First-principles data

TiMo2B4 (space group Immm, no. 71)
functional: r2SCAN meta-GGA
volume: 9.5 Å³ per atom